Simulation summary

| Formula | Space group | Functional | Volume [Å³ per atom] |
|---|---|---|---|
| RbInPo | Cmcm | GGA-PBEsol | 41 |
| Yb₂Pd₃Ir | R-3m | r2SCAN-L | 18 |